Ti$_{2}$NiP$_{2}$ in Cmc2$_{1}$, orthorhombic was studied in r2SCAN, where its volume per atom equals 14.0 Å³/atom.
YMgTa2N4 in Pnnm was studied in r2SCAN, where its volume per atom equals 11.2 Å³/atom.